First-principles data

compound	symmetry	case	observed	theory	remark	surface energy [J/m2]
TiCu2	Cmcm, No. 63	(001) surface plane, d_slab = 6.5 Å	-	EAM (force field)	-	1.56
omega-phase zirconium	-	(0001) surface plane, d_slab = 11.5 Å	Zr (α (hcp), P63/mmc): mean surface energy 1.9 J/m²	r2SCAN meta-GGA	doubtful: it includes the strain energy of another functional's geometry	2.17